Computed values

At the r2SCAN+rVV10 level, a surface O atom (bonded to 3 Zr, and to Cl of the adsorbate; 0.5 Å below the adsorbate-free surface's top heavy atom) beside intact adsorbed ClF3 on clean (-111) face of ZrO2 in the monoclinic phase (coverage 0.75 per nm²) (remark: at best metastable, as a reacted form is lower) shows a length of the shortest oxygen–zirconium bond of 2.24 Å, a length of the longest oxygen–zirconium bond of 2.42 Å and an O–Cl(ads) bond length of 1.90 Å.